[HSE06] Mg4Sn3Se5Te2 (R3m): computed E_gap = 0.6 eV
[HSE06] Li2HgGeS2Se2 (Fmm2): Debye characteristic temperature from elastic data = 231.3 K
[HSE06] Co4Pd3Pt2 (C2/m), on the lattice of Co4Pd3Ni2: computed E_gap = 0.0 eV
[r2SCAN] Ca3Y (Cmmm), P = 6 GPa: cell volume per atom = 32 Å3/atom